First-principles data

Within PBEsol (partly with r²SCAN force constants) + T-matrix and Boltzmann transport, Al in an interstitial position in cubic GaP (charge +1, defect conc. 1E20 cm-3, w/o free-carrier scattering) (remark: the same calculation in r2SCAN missed its lab check on dopants that give free carriers; the defect's scattering is probably a little low) is found to have an average phonon-defect scattering rate at 0.5 THz due to force-constant changes only of 0.022 ns⁻¹, an average phonon-defect scattering rate at 1 THz due to force-constant changes only of 0.49 ns⁻¹, an average phonon-defect scattering rate at 1.5 THz due to force-constant changes only of 6.7 ns⁻¹, an average phonon-defect scattering rate at 2 THz due to force-constant changes only of 120 ns⁻¹ and an average phonon-defect scattering rate at 3 THz due to force-constant changes only of 85 ns⁻¹. rs-AlN with 8.33 cation% Li and 8.33 cation% V (zero stress, one Al40Li4V4N48 special quasirandom structure (SQS)) was studied in HSE06 on r²SCAN+rVV10 geometries (remark: not checked against measurements), where its VBM relative to wurtzite, aligned at the anions equals 0.20 eV and its conduction-band offset relative to the wurtzite phase, aligned at the anions equals 1.12 eV.